rev-vdW-DF2//r²SCAN+rVV10 run on bare TiN(100) slab, reaction [CH3O3S]* + Mo(CO)6 → [CH3O3S]Mo(CO)5* + CO at a full inhibitor layer of methanesulfonic acid (bound by MeSO3H → CH3SO3* + ½ H2; 5.6 per nm²), less one molecule per cell,, 1.78 nm² surface unit cell (remark: not checked against measurements) finished: apparent barrier (transition state vs. separated reactants) = 0.77 eV, barrier height measured from the adsorbed state = 1.44 eV, reaction energy to the adsorbed products, relative to the separated reactants = -0.07 eV, ΔEr for non-interacting reactants going to non-interacting products = 0.74 eV
transition-state theory on rev-vdW-DF2//r²SCAN+rVV10 run on bare Mo(110) surface, reaction Mo(CO)6 → Mo(CO)5* + CO* at a full inhibitor layer of (dimethylamino)dimethyl(octyl)silane (bound by SiMe2(nOct)(NMe2) → SiC12H28N* + ½ H2; 2.6 per nm²), in-plane cell area 1.54 nm², pressure of the gas 10 Pa (remark: not checked against measurements; from a constrained structure, not a true saddle; other bonds change too; the inhibitors move aside, over an unknown barrier; the top may be a constrained point on the way into the layer; with estimated vibrations) finished: log10(k/s⁻¹) from the adsorbed state at 250 °C = -22.6
transition-state theory on r²SCAN+rVV10 run on bare W(110) surface, reaction HfCp(NMe2)3 → C11H22HfN3* + H* (by C-H scission; HfCp(NMe2)3 = (cyclopentadienyl)tris(dimethylamido)hafnium) at a full inhibitor layer of 1-octanethiol (bound by OctSH → C8H17S* + ½ H2; 6.1 per nm²), less one molecule per cell,, in-plane cell area 1.48 nm², pressure of the gas 10 Pa (remark: not checked against measurements; from a constrained structure, not a true saddle; the final products' energy is unknown; with estimated vibrations) finished: log10(net TOF / s⁻¹) at 150 °C, without competing reactions = -55.8, log10(net TOF / s⁻¹) at 250 °C, without competing reactions = -46.5, log10(net TOF / s⁻¹) at 350 °C, without competing reactions = -40.2
transition-state theory on optB88-vdW//r²SCAN+rVV10 run on SiO2(101) (α-cristobalite, OCH3 coverage 4.9 nm⁻²), Mo(CO)6 adsorbed, 1.63 nm² surface unit cell (remark: not checked against measurements; a lower, reacted state exists) finished: lg(k_des/s⁻¹), molecular desorption, T = 150 °C = 10.6, lg(k_des/s⁻¹), molecular desorption, T = 250 °C = 11.8, lg(k_des/s⁻¹), molecular desorption, T = 350 °C = 12.6
transition-state theory on r²SCAN+rVV10 run on bare TaN(100) (cubic, distorted), reaction Hf(NMe2)4 → C8H23HfN4* + H* (by C-H scission, on the surface's metal atoms; Hf(NMe2)4 = tetrakis(dimethylamido)hafnium) at a full inhibitor layer of bis(dimethylamino)dimethylsilane (bound by SiMe2(NMe2)2 → SiC4H12N* + C2H6N*; 1.3 per nm²), less one molecule per cell,, in-plane cell area 1.54 nm², pressure of the gas 10 Pa (remark: not checked against measurements; the ideal slab's distortion is peculiar to this cell; with estimated vibrations) finished: Arrhenius activation energy at 250 °C, relative to the adsorbed state = 0.17 eV, log10 of the forward prefactor in s⁻¹ at 250 °C, with the adsorbed state as the initial state = 13.1, log10(k/s⁻¹) from the adsorbed state at 250 °C = 11.5, log10 of the back-reaction rate constant in s⁻¹ at 250 °C = 5.9
transition-state theory on optB88-vdW//r²SCAN+rVV10 run on a-Ta2O5 with an OH site density of 4.7 sites/nm², reaction O-H* + MoCl5 → O-MoCl4* + HCl at a full inhibitor layer of ethanol (bound by EtOH + OH* → C2H5O* + H2O; 4.7 per nm²), less one molecule per cell,, in-plane cell area 1.27 nm², pressure of the gas 10 Pa (remark: not checked against measurements; a surface atom is drawn up, over an unknown barrier; from a constrained structure, not a true saddle; one patch of a glass that a learned potential made; the inhibitors move aside, over an unknown barrier; the slab has a lower form; the top may be a constrained point on the way into the layer; with estimated vibrations) finished: log10(net TOF / s⁻¹) at 250 °C, without competing reactions = 2.9, log10(net TOF / s⁻¹) at 400 °C, without competing reactions = 2.4, log10(net TOF / s⁻¹) at 550 °C, without competing reactions = 2.1
transition-state theory on optB88-vdW//r²SCAN+rVV10 run on bare Cu(111) surface, (cyclopentadienyl)trimethoxohafnium adsorbed on a full inhibitor layer of acetic acid (bound by AcOH → C2H3O2* + ½ H2; 6.7 per nm²), less one molecule per cell,, 1.48 nm² surface unit cell (remark: not checked against measurements; with estimated vibrations) finished: Arrhenius parameter Ea of molecular desorption at 250 °C = 0.83 eV, lg(k_des/s⁻¹), molecular desorption, T = 150 °C = 8.5, lg(k_des/s⁻¹), molecular desorption, T = 250 °C = 10.4, lg(k_des/s⁻¹), molecular desorption, T = 350 °C = 11.6
rev-vdW-DF2//r²SCAN+rVV10 run on β-Si3N4(0001) with 6.0 OH and 6.0 NH per nm², carrying the product of O-H* + Mo(C6H6)2 → O-Mo(C6H6)(C6H6·H)*, reaction Mo(C6H6)(C6H6·H)* + H2 → MoH(C6H6)(C6H6·H)* + H* (with that H on an atom that held the fragment), 1.50 nm² cell (remark: not checked against measurements; a higher saddle may lie on the way; a lower path may exist; the slab has a lower form) finished: barrier height measured from the adsorbed state = 0.91 eV, apparent barrier (transition state vs. separated reactants) = 0.83 eV
rev-vdW-DF2//r²SCAN+rVV10 run on bare Ru(0001) surface, reaction [C4H12O3Si]* + Ru(tmm)(CO)3 → [C4H12O3Si]Ru(tmm)(CO)2* + CO (Ru(tmm)(CO)3 = tricarbonyl(trimethylenemethane)ruthenium) at a full inhibitor layer of butyltrihydroxysilane (bound by Si(nBu)(OH)3 → SiC4H11O3* + ½ H2; 5.1 per nm²), 1.57 nm² surface unit cell (remark: not checked against measurements; from a constrained structure, not a true saddle) finished: apparent barrier (transition state vs. separated reactants) = 4.63 eV, barrier height measured from the adsorbed state = 4.96 eV
transition-state theory on optB88-vdW//r²SCAN+rVV10 run on bare Co(0001) surface, reaction CoCp(CO)2 → Co(C5H5)(CO)* + CO* (CoCp(CO)2 = dicarbonyl(cyclopentadienyl)cobalt), in-plane cell area 0.84 nm², pressure of the gas 10 Pa (remark: r2SCAN+rVV10 missed its lab check on sticking probabilities; with estimated vibrations) finished: Arrhenius activation energy at 250 °C, relative to the adsorbed state = 0.10 eV, log10(k/s⁻¹) from the adsorbed state at 250 °C = 12.3, log10 of the back-reaction rate constant in s⁻¹ at 250 °C = 8.0, log10 of the reactive sticking coefficient at 250 °C = 0.0
ωB97M-V//r²SCAN+rVV10 run on OH-covered m-HfO2(-111) (terminal hydroxyls: 2.3 nm⁻², bridging hydroxyls: 2.3 nm⁻²), inhibitor layer of aniline (bound by aniline + OH* → C6H6N* + H2O), 1.31 nm² surface unit cell (remark: r2SCAN+rVV10 missed its lab check on layers' densities and losses; the full layer is unfavourable at 200 °C and 100 Pa) finished: saturation coverage, until sites run out or further molecules gain over 0.5 eV less than the first = 4.6 molecules per nm²
optB88-vdW//r²SCAN+rVV10 run on bare Pt(111) surface, tricarbonyl(trimethylenemethane)ruthenium adsorbed on a full inhibitor layer of 3-hexyne (bound by hexyne → C6H9* + ½ H2; 3.0 per nm²), less one molecule per cell,, 1.67 nm² surface unit cell (remark: not checked against measurements; it binds more strongly between the inhibitors) finished: adsorption energy for molecular (undissociated) adsorption, negative if favourable = -0.15 eV
transition-state theory on HSE06-D3(BJ)//r²SCAN+rVV10 run on Ge(100) (2×1) reconstructed surface with every dimer atom capped by one H, MoOCl4 adsorbed, in-plane cell area 1.28 nm², pressure of the gas 10 Pa (remark: not checked against measurements; an electron probably moves on adsorption; its electronic state is in doubt) finished: base-10 logarithm of the equilibrium fractional coverage of the intact adsorbate at 250 °C, without reactions = -1.7
rev-vdW-DF2//r²SCAN+rVV10 run on hydroxylated ZrO2(-111) in the monoclinic phase, with 4.5 bridging OH/nm², reaction O-H* + Ru(C6H6)(chd) → O-Ru(C6H6)(chd·H)* (Ru(C6H6)(chd) = (benzene)(1,3-cyclohexadiene)ruthenium), 1.33 nm² surface unit cell (remark: not checked against measurements) finished: reaction energy to the adsorbed products, relative to the separated reactants = 0.18 eV
optB88-vdW//r²SCAN+rVV10 run on Si(100) (2×1) reconstructed surface with every dimer atom capped by one Cl, reaction MoOCl4 → MoOCl4 (which only trades Cl with the surface, and is left with no bond to it), 1.18 nm² surface unit cell (remark: r2SCAN+rVV10 missed its lab check on barriers; the saddle covers only part of the step) finished: barrier height measured from the adsorbed state = 0.97 eV, apparent barrier (transition state vs. separated reactants) = 0.38 eV
transition-state theory on rev-vdW-DF2//r²SCAN+rVV10 run on model ruthenium native oxide, disordered RuO2 on Ru(0001), OH density 3.8 per nm², reaction O-H* + HfCpCl3 → O-HfCl3* + CpH (HfCpCl3 = trichloro(cyclopentadienyl)hafnium), in-plane cell area 1.57 nm², pressure of the gas 10 Pa (remark: not checked against measurements; its electronic state is in doubt; one patch of a glass that a learned potential made) finished: kB T² d ln k_des/dT for the gaseous product at 250 °C = 0.62 eV, log10 k_des (k_des in s⁻¹) for the gaseous product at 250 °C = 10.8